Calculated properties

1. substitutional S on the Ni site at the coincidence-site-lattice interface between Si-terminated NiSi$_{2}$(111) and N-terminated TiN(111), area per solute 0.88 nm², supercell with 7:12 surface cells, rotation angle 10.9°, in-plane strains in TiN of -2.8% and -2.8%: r²SCAN (remark: not checked against measurements; an idealized interface, with no sites tried inside the TiN; the fracture surfaces are metastable; the conductor would break within itself first) ΔE$_{FS}$ of a substitutional solute, bulk NiSi$_{2}$ site to NiSi$_{2}$ fracture surface (negative if bound) -6.21 eV